Computed values

With r2SCAN, we obtain for a neutral vacant oxygen site (VO) in rhombohedral Ba$_4$CoRe$_2$O$_{12}$ [R$\bar{3}$m] (μ_O at the O-rich limit) a formation energy of 3.8 eV.
Calculations on a neutral O vacancy in AgAsO3 [C2/c] (O-rich) with r2SCAN yield a formation energy of 1.3 eV.
With r2SCAN, we obtain for a neutral vacant oxygen site (VO) in tetragonal Al$_2$IrO$_6$ [P4$_2$/mnm] (μ_O at the O-rich limit) a formation energy of 2.4 eV.
With r2SCAN+D4, we obtain for a neutral vacant selenium site (VSe) in monoclinic Ga$_2$Se$_3$ [P2$_1$/m] (μ_Se at the Se-rich limit) a formation energy of 1.4 eV.
With r2SCAN, we obtain for a neutral N vacancy in GaZr7N8 [Fm-3m] (N-rich) a formation energy of 2.4 eV.
Calculations on a neutral vacant selenium site (VSe) in rhombohedral Rh$_3$InSnSe$_2$ [R$\bar{3}$m] (μ_Se at the Se-rich limit) with r2SCAN+rVV10 yield a formation energy of 2.8 eV.
Calculations on a neutral vacant zinc site (VZn) in olivine-type Li$_2$ZnI$_4$ (μ_Zn at the Zn-rich limit) with r2SCAN+rVV10 yield a formation energy of 3.5 eV.
Calculations on a neutral vacant nitrogen site (VN) in hexagonal LiN$_2$ [P6$_3$/mmc] (μ_N at the N-rich limit) with r2SCAN yield a formation energy of 3.1 eV.
With r2SCAN, we obtain for a neutral C vacancy in Hf2TiC3 [P-3m1] (C-rich) a formation energy of 0.9 eV.
Calculations on a neutral Te vacancy in Ag2MgGeTe4 [I-42m] (Te-rich) with r2SCAN+rVV10 yield a formation energy of 1.8 eV.
With r2SCAN+rVV10, we obtain for a neutral vacant silver site (VAg) in orthorhombic Ag$_2$SiSeS$_2$ [Cmc2$_1$] (μ_Ag at the Ag-rich limit) a formation energy of 0.7 eV.
With r2SCAN, we obtain for a neutral vacant scandium site (VSc) in monoclinic ScHf$_6$N [C2/c] (μ_Sc at the Sc-rich limit) a formation energy of 3.1 eV.
Calculations on a neutral La vacancy in LaAu [Pnma] (La-rich) with r2SCAN yield a formation energy of 2.6 eV.
With r2SCAN, we obtain for a neutral N vacancy in Ba5Ti2N6 [P-1] (N-rich) a formation energy of 3.3 eV.
Calculations on a neutral vacant nickel site (VNi) in half-Heusler TbNiSb [F$\bar{4}$3m] (μ_Ni at the Ni-rich limit) with r2SCAN yield a formation energy of 0.3 eV.
Calculations on a neutral vacant platinum site (VPt) in tetragonal UPt$_8$ [I4/mmm] (μ_Pt at the Pt-rich limit) with r2SCAN yield a formation energy of 0.8 eV.
With r2SCAN+rVV10, we obtain for a neutral Se vacancy in AuSn5Se4 [I4/mmm] (Se-rich) a formation energy of 1.6 eV.
Calculations on a neutral vacant nickel site (VNi) in rhombohedral NiSn(BO$_3$)$_2$ [R$\bar{3}$] (μ_Ni at the Ni-rich limit) with r2SCAN+U yield a formation energy of 6.7 eV.
With r2SCAN, we obtain for a neutral vacant sulfur site (VS) in triclinic ordered GeSe$_{0.25}$S$_{0.75}$ [P$\bar{1}$] (μ_S at the S-rich limit) a formation energy of 2.4 eV.
With r2SCAN, we obtain for a neutral N vacancy in ZrTi5N4 [C2/m] (N-rich) a formation energy of 3.9 eV.
Calculations on a neutral vacant nickel site (VNi) in tetragonal Co$_5$Ni$_7$ [P4/mmm] (μ_Ni at the Ni-rich limit) with r2SCAN yield a formation energy of 1.6 eV.
With r2SCAN+U, we obtain for a neutral vacant oxygen site (VO) in delafossite AgFeO$_2$ [R$\bar{3}$m] (μ_O at the O-rich limit) a formation energy of 3.9 eV.
Calculations on a neutral vacant manganese site (VMn) in rhombohedral Ca$_2$MnIr$_3$ [R$\bar{3}$m] (μ_Mn at the Mn-rich limit) with r2SCAN yield a formation energy of 1.6 eV.
Calculations on a neutral vacant copper site (VCu) in orthorhombic Cu$_3$PSe$_2$S$_2$ [Pmn2$_1$] (μ_Cu at the Cu-rich limit) with r2SCAN yield a formation energy of 0.1 eV.